## α-cristobalite SiO2(101) with 4.9 single silanols per nm², ordered monolayer of the silanetriol C11H26O3Si (O-H* + R-Si(OH)3 → O-Si(OH)2R* + H2O, R = undecyl), 2.45 molecules per nm², 1 per cell
BEEF-vdW on rev-vdW-DF2 geometries results
remark: this kind of calculation missed its lab check; such changes were mostly too negative; the silanes aren't cross-linked
surface-dipole contribution to the work function change on coating (vacuum-level step, no band bending): -0.03 eV

## bare TiN(100) surface, ordered monolayer of the phosphonic acid C4H11O3P (R-PO(OH)2 → RPO3* + H2, R = butyl), 4.48 molecules/nm², 2 per cell
rev-vdW-DF2 results
remark: this kind of calculation missed its lab check; such changes were mostly too negative
WF shift vs. uncoated substrate: 1.78 eV